r2SCAN with HSE06 band edges predicts that O_i in rh-In2O3 (defect formation energy minimized over growth conditions) has a formation energy (charge +2, Fermi level at VBM) of 1.48 eV, a formation energy (charge +1, Fermi level at VBM) of 1.93 eV, a formation energy (charge 0, Fermi level at VBM) of 2.99 eV, a formation energy (charge -1, Fermi level at VBM) of 5.98 eV and a formation energy (charge -2, Fermi level at VBM) of 8.68 eV. r2SCAN+rVV10 with HSE06 band edges gives F_Se in SbSe2 in C2/m (most favourable growth environment for this defect, position 4i, (x, y, z) = (0.35, 0, 0.4)) a formation energy (charge +1, Fermi level at VBM) of 0.06 eV and a formation energy (charge -1, Fermi level at VBM) of 2.18 eV. r2SCAN with HSE06 band edges gives P_Ga in wurtzite GaP (defect formation energy minimized over growth conditions) a formation energy (charge +2, Fermi level at VBM) of 0.11 eV, a formation energy (charge +1, Fermi level at VBM) of 0.96 eV, a formation energy (charge 0, Fermi level at VBM) of 1.94 eV and a formation energy (charge -1, Fermi level at VBM) of 3.74 eV. r2SCAN with HSE06 band edges predicts that V_N in Ca3N2 in R-3c (defect formation energy minimized over growth conditions) (remark: further charges may be stable) has a formation energy (charge +3, Fermi level at VBM) of -0.36 eV, a formation energy (charge +2, Fermi level at VBM) of -1.32 eV, a formation energy (charge +1, Fermi level at VBM) of -0.37 eV and a formation energy (charge 0, Fermi level at VBM) of 1.33 eV. r2SCAN+rVV10 with HSE06 band edges gives interstitial In in BaIn2Se4 in Fddd (in the growth that favours it most) (remark: further charges may be stable) a formation energy (charge +3, Fermi level at VBM) of -1.70 eV, a formation energy (charge +2, Fermi level at VBM) of -1.38 eV and a formation energy (charge +1, Fermi level at VBM) of -1.14 eV. r2SCAN with HSE06 band edges gives N on S's site in HP2-SiS2 in P21/c (site 4e at 0.41 0.14 0.58, in the growth that favours it most) a formation energy (charge +1, Fermi level at VBM) of 1.57 eV, a formation energy (charge 0, Fermi level at VBM) of 2.44 eV and a formation energy (charge -1, Fermi level at VBM) of 3.73 eV. r2SCAN with HSE06 band edges gives F_S in Mg5Se4S in Immm (defect formation energy minimized over growth conditions) (remark: further charges may be stable) a formation energy (charge +1, Fermi level at VBM) of -1.08 eV and a formation energy (charge -1, Fermi level at VBM) of 4.80 eV. r2SCAN with HSE06 band edges gives Mg_La in La3GaO6 in Cmc21 (8b position, fractional coordinates 0.19, 0.39, 0.04, optimal growth conditions for forming the defect) (remark: further charges may be stable) a formation energy (charge +1, Fermi level at VBM) of 0.82 eV, a formation energy (charge 0, Fermi level at VBM) of 2.44 eV and a formation energy (charge -1, Fermi level at VBM) of 3.66 eV.